Crystal, Symmetry, Case, Method, Remark, Result
gas-phase reaction MoOF4 + SiCl(OSiH3)3 → Mo(OSi(OSiH3)3)ClF4, -, second reactant: a molecular model of a chloride; surface modeled: silica, ωB97M-V//ωB97X-D3(BJ), not checked against measurements, enthalpy change from reactants to products at 298 K 17.3 kJ/mol; ΔG of reaction at 100 °C and 1 bar 91.1 kJ/mol; ΔG of reaction at 200 °C and 1 bar 111.0 kJ/mol; ΔG of reaction at 300 °C and 1 bar 130.6 kJ/mol; ΔG of reaction at 400 °C and 1 bar 150.0 kJ/mol
Sb adsorbed on free-standing monolayer 1T-ZrSe₂, -, -, dielectric-dependent range-separated hybrid r²SCAN, depends on the cell's size; such values missed their lab check, (0/−) thermodynamic transition level above the valence band edge 1.42 eV; (0/−) thermodynamic transition level below the conduction band edge 0.40 eV; absolute (0/-1) transition level (vacuum level = 0) -5.08 eV
gas-phase dissociation TaCl4(acac) → TaCl4 + acac, -, acac: acetylacetonato, PBE0-D3(BJ)//ωB97X-D3(BJ), not checked against measurements, "bond strength (BDE, 0 K) 4.26 eV"
bare Mo(110), -, "reaction Ta(NMe2)5 → TaC8H24N4* + C2H6N* (Ta(NMe2)5 = pentakis(dimethylamido)tantalum), 1.12 nm² cell", rev-vdW-DF2//r²SCAN+rVV10, not checked against measurements, "reaction energy from the separated reactants to the adsorbed products, with the surface annealed -3.12 eV"
a-Ga-Zn-O (cation ratio Ga:Zn = 1:1), -, "O atom (neighbours Ga at 1.87 Å (which has 4 O), Ga at 1.89 Å (3 O), Zn at 1.94 Å (4 O); 3.09 Å from the defect) at an O vacancy (charge +1; the missing O was bonded to 2 Ga and 1 Zn; nearest metals Ga at 1.8 Å, Zn at 2.5 Å, Ga at 2.7 Å, Zn at 3.6 Å and Ga at 3.7 Å)", r2SCAN, a learned potential made the glass; this form is never the stable one in HSE06, s-like net spin within the atom's PAW radius 0.008 electrons; on-site p spin magnetisation within the PAW radius 0.044 electrons
bare Cu(111), -, "intact adsorbed SiH2Cl2, coverage 1.14 per nm²", r²SCAN on r²SCAN+rVV10 geometries, -, work function of the adsorbate-covered surface 4.96 eV
gaseous Mo(CO)5(PMe3)⁺, -, "doublet, cation of: pentacarbonyl(trimethylphosphine)molybdenum", ωB97X-D3(BJ), -, length of the shortest bond between central Mo and ligand C 2.092 angstrom; max. central atom-ligand distance d(Mo-C) 2.114 angstrom; internuclear separation R(Mo–P) 2.509 angstrom; smallest carbon–molybdenum–carbon angle 84 degrees; largest C–Mo–C bond angle 177 degrees; smallest C–Mo–P bond angle 87 degrees
the sublimation Rh2(C3H3N2)2(CO)4(s) → Rh2(C3H3N2)2(CO)4(g) (C3H3N2 has SMILES c1cn[n-]c1), -, "molecular crystal, space group Pnma, 4 formula units per primitive cell", r²SCAN-D4//rev-vdW-DF2, the same calculation in rev-vdW-DF2 missed its lab check on differences between like compounds, sublimation energy at 0 K without ZPE 109.4 kJ/mol; approximate solid-to-gas enthalpy change at 298 K (static energy change − 2RT) 104.4 kJ/mol; static sublimation energy (D4 dispersion term only) 71.7 kJ/mol
α-quartz SiO₂, P3₂21, "(Mg_{Si} + N_{O}) complex, charge +2, spin 1/2, about C1 symmetry, nucleus: N with 2 O at 1.31 to 1.47 Å, part of the defect and with the most spin", r²SCAN on HSE06 geometries, -, ¹⁴N NQCC 5.52 MHz; net spin within the atom's Voronoi cell 0.760 electrons
a free-standing (001) film of 2 cation layers cut from monoclinic (P21/c) Hf0.5Zr0.5O2, -, "Hf and Zr in alternate planes, with 2 H2O taken up on each face per 27 Å² cell", LDA on r²SCAN+rVV10 geometries, not checked against measurements; sensitive to the arrangement of H, absolute difference in E_vac between the top and bottom surfaces 0.21 eV
diamond-cubic Ge, -, "(V_{Ge} + Oᵢ) complex, in its lowest form at each charge", DD-r²SCAN, -, "minimum eigenvalue of the elastic dipole tensor P(q = -2), electron chemical potential at the VBM (positive for a defect that expands the host) -13.9 eV; second-largest principal value of the elastic dipole tensor Pij at q = -2 with the Fermi level at the valence band edge (positive sign for expansion) 0.9 eV; highest elastic dipole principal value for the defect with charge -2, Fermi level at the top of the valence band (expansion positive) 2.3 eV"
single antimony atom on the (0001) face of titanium, -, unreacted with the surface, RPBE, the same calculation in r2SCAN+rVV10 missed its lab check; the slab's magnetism may be an artefact, adsorption energy relative to the isolated gas-phase atom (positive = exothermic) 3.95 eV
H₂PO₄⁻-promoted Si–O bond hydrolysis of the SiO₂ cluster model Si(OSiH₃)₂F-OSiH₃ in water, -, "3 further explicit waters, etchant at 1 mol/L, associative path", ωB97M-V/SMD//B3LYP-D4, this method missed its lab check, activation free energy at 25 °C (largest rise from the reactants or any earlier minimum) 52.3 kJ/mol; decadic logarithm of the Eyring–Polanyi rate per bond in s⁻¹ at 25 °C with etchant at 1 mol dm⁻³ 3.6; base-10 logarithm of the second-order rate constant per bond in L/(mol·s) from the Eyring equation at 25 °C and infinite dilution 3.6
AlBr₂* on Al-terminated Al₃Ti(110), -, -, rev-vdW-DF2, this method missed its lab check, "formation energy (reference species: Al(s), HBr(g), H₂(g)) -3.60 eV"
InGaZnO4, P2/m, "N on O's site, with its cations ordered, on the O site with 3 In + 1 Zn neighbours at a mean 2.12 Å, net spin 1 μB at charge +4 and 2 μB at charge +3, in a metastable form at charge +3", r2SCAN, it has rearranged away from the named sites; one charge is never the lowest (negative U); an unsure charge correction; from an extrapolated curve; such values missed their lab check, "E_rel (q = +3, from the q = +4 geometry) 0.64 eV; Huang–Rhys factor in charge state +3, starting from the geometry of charge state +4 30"
dication [Al(H₂PO₂)(H₂O)₅]²⁺ in water, -, "octahedral, singlet, ligand bound by 1 O; ligand, in any protonation state: hypophosphite", B3LYP-D4/C-PCM with no outer waters, -, d(O–H) of the most positively charged hydrogen 0.972 angstrom; vibrational ZPE 407.9 kJ/mol; coordination number of the Al center 6
an interstitial O2 molecule in amorphous In-Ga-Zn oxide (In:Ga:Zn = 2:3:1), -, "at a site beside a void where it rests at charge 0 as a triplet O2 molecule, with O bonded to In at 2.53 Å, and O bonded to no metal, Fermi level at the conduction band minimum, against O2 gas", HSE06, "a learned potential made the glass; not checked against measurements, and a related check on crystals missed; without dispersion; one site in one model", defect formation energy E^f[X^q] for q = 0 1.02 eV; defect formation energy E^f[X^q] for q = -1 0.08 eV; defect formation energy E^f[X^q] for q = -2 -0.55 eV
InF₃(011̄2) surface, -, "reaction InBr* + 2 F* → In vacancy + InF2Br(g) at a top In atom (originally bonded to 6 F), 1.17 nm² cell", ωB97M-V//r²SCAN+rVV10, not checked against measurements, desorption energy of the volatile etch product 4.49 eV
Rh, Fm3̄m, "migration of the Re_{Rh}–V_{Rh} pair, path: the lowest for long-range travel", PBEsol, -, migration energy barrier 2.73 eV
gas-phase reaction SiMe(OH)3 → SiMe(OH)2 + OH, -, -, ωB97M-V//PBE0-D3(BJ), not checked against measurements, "bond dissociation enthalpy, ΔH_298 570.9 kJ/mol; Gibbs free energy of reaction at 298 K and 1 bar 523 kJ/mol; Gibbs free energy of reaction at 500 K and 1 bar 490 kJ/mol; Gibbs free energy of reaction at 700 K and 1 bar 457 kJ/mol"
reaction Ru(EtCp)(dmpd)* → Ru(EtCp)* + dmpd* on Ru(0001) precovered with 0.6 (EtCp) per nm², -, "1.59 nm² cell, dmpd: 2,4-dimethylpentadienyl", harmonic transition-state theory on rev-vdW-DF2, "this method missed its lab check on clean surfaces' barriers; only an estimate, as no saddle converged; may be too fast, as any rise to the separated fragments isn't counted", lg(k_fwd/s⁻¹) at 200 °C 6.2; lg(k_fwd/s⁻¹) at 300 °C 7.8; lg(k_fwd/s⁻¹) at 400 °C 8.8
amorphous Al₂O₃ film surface with an areal OH density of 7.2/nm², -, "reaction O-H* + MoCl5 → O-MoCl4* + HCl at a full inhibitor layer of acetylacetone (enol) (bound by Hacac + OH* → C5H7O2* + H2O; 3.6 per nm²), 1.11 nm² cell, gas at 10 Pa", transition-state theory on HSE06-D3(BJ)//r²SCAN+rVV10, "not checked against measurements; a surface atom is drawn up, over an unknown barrier; an unconfirmed saddle; one patch of a glass that a learned potential made; the slab has a lower form; with estimated vibrations", "decadic logarithm of the reverse reaction rate constant, k in s⁻¹, at 400 °C 0.2; log10 of the reactive sticking probability at 400 °C -15.0"
"freestanding corundum-type Ga₂O₃ (α phase, R3̄c) nanosheet with (112̄0) faces and a thickness of 4 cation layers", -, "indexed on a 5.0 × 5.0 × 13.4 Å cell, bare", r²SCAN+rVV10, not checked against measurements, energy of the crystal that it was cut from relative to the bulk β (C2/m) phase -1.3 meV per cation
amorphous In₂O₃ (a-In₂O₃), -, "O atom (bonded to 4 In; 3.52 Å from the defect) at interstitial H (charge +1; as a hydroxyl; nearest metals In at 2.9 Å, In at 2.9 Å, In at 2.9 Å, In at 3.1 Å and In at 3.1 Å)", r2SCAN, such values missed their lab check; a learned potential made the glass, C_Q(¹⁷O) -1.93 MHz; ηQ 0.88